First-principles data

r2SCAN+U+rVV10 gives CoMoPoO₆ [P2₁2₁2] a shortest Mo–O distance of 1.73 Å, a shortest Po–O distance of 2.03 Å and a shortest Co–O distance of 2.06 Å.